DFT results

Formula  Space group  System  experiment  Theory  Remark  Result
orthorhombic MgLu$_3$Rh$_3$Zn$_2$  Amm2  -  -  PET-MAD-S 1.6 (machine-learned potential)  -  formation energy -0.74 eV per atom
C5H7N3O3  P21/c  at 2 GPa  -  r2SCAN+D3(BJ)  without LO-TO splitting  highest zone-center phonon frequency 3230 cm⁻¹
orthorhombic CH$_4$N$_2$Se  Pnma  -  -  HSE06+D3  doubtful  hole mass (harmonic mean over directions) 1.304 m_e
monoclinic PdSnS$_2$Te  C2/m  -  -  rev-vdW-DF2  -  formation energy -0.34 eV per atom
tetragonal MnCu$_4$Al$_5$  P4/mmm  -  -  DFT-LDA  -  density of states within about 0.2 eV of the Fermi level 0.359 states/eV per atom; spin polarisation near the Fermi level -39.63 %; largest spin moment on one atom 0.969 μB
monoclinic CH$_2$Br$_2$  C2/c  -  -  GW (G₀W₀@HSE06)  -  calculated band gap 7.59 eV
orthorhombic HfTa$_2$VO$_8$  C222  -  -  PET-OMat-S (machine-learned potential)  -  shear modulus (Hill average) 53.39 GPa; Young's modulus (Hill average) 143.5 GPa; Poisson's ratio (Hill average) 0.344; longitudinal speed of sound in a polycrystal 5.514 km/s; transverse speed of sound in a polycrystal 2.689 km/s; elastic Debye temperature 377.9 K
rhombohedral TlTaF$_6$  R$\bar{3}$  -  -  DFT (PBEsol)  -  static dielectric constant 6.3
monoclinic Cd$_8$SeS$_3$Te$_4$  C2  at the lattice parameters of Hg$_8$SeS$_3$Te$_4$  -  hybrid DFT (HSE06)  -  calculated smallest direct gap 1.491 eV
Bi8TeSe3P2  Pm  -  -  rev-vdW-DF2  -  formation energy -0.09 eV per atom
MnRhO4  P21  -  -  rVV10  -  formation energy -1.26 eV per atom
HgZn5Se2Te4  P3m1  -  -  AM05  doubtful: it includes the strain energy of another functional's geometry  formation energy -0.39 eV per atom
Sr2IrH5  I4mm  -  -  DFT (r2SCAN)  -  hole mass (harmonic mean over directions) 1.122 m_e; shear modulus (Hill average) 30.57 GPa; Young's modulus (Hill average) 75.35 GPa; elastic constant C11 80.81 GPa; elastic constant C12 33.54 GPa
tetragonal Tl$_2$Sc$_2$As$_2$O  I4/mmm  -  -  DFT-LDA  -  calculated band gap 0.00 eV
tetragonal Cd$_3$PtAu$_2$  P4/mmm  -  -  hybrid DFT (HSE06)  doubtful: it includes the strain energy of another functional's geometry  formation energy -0.26 eV per atom
orthorhombic MgB$_4$  Pnma  +2.4% biaxial strain parallel to (100), zero out-of-plane strain  -  SCAN+rVV10  -  mean electron effective mass 0.44 electron masses
36H-SiC  P3m1  (0001) plane strained biaxially by +1%  -  DFT (r2SCAN)  -  lowest optical phonon at the zone centre (negative if imaginary) 26.86 cm⁻¹
Hf2ZrSe4Te2  C2/m  -  -  r2SCAN-L  doubtful: it includes the strain energy of another functional's geometry  formation energy -1.31 eV per atom
C9H7As3  P-1  -  -  DFT-LDA  -  calculated band gap 0.74 eV
post-aragonite CaCO$_3$  -  -  -  DFT-LDA  doubtful  mean electron effective mass 1.93 electron masses
TiRhPtCu  Pmmm  at 1.5 GPa  -  DFT (r2SCAN)  -  density of states within about 0.2 eV of the Fermi level 0.199 states/eV per atom; mean Fermi velocity 4.232 10⁵ m/s
tetragonal Ni$_8$Li  I4/mmm  -  -  MACE-MPA-0 (machine-learned potential)  -  shear modulus (Hill average) 75.84 GPa; Young's modulus (Hill average) 197.2 GPa; elastic constant C11 294.5 GPa; elastic constant C12 65.76 GPa; elastic constant C13 133.9 GPa; elastic constant C33 225.8 GPa
orthorhombic Pb$_3$O$_4$  Pbam  (001) plane strained biaxially by -1%  unstrained Pb3O4 (red lead, P42/mbc): band gap = 2.14 eV  HSE12s  -  calculated band gap 2.02 eV
4H-ZnS  P6$_3$mc  -1% strain applied along the [0001] axis  -  SevenNet-l3i5 (machine-learned potential)  -  energy relative to the unstrained cell 0.659 meV/atom; uniaxial stress, positive in tension -1.041 GPa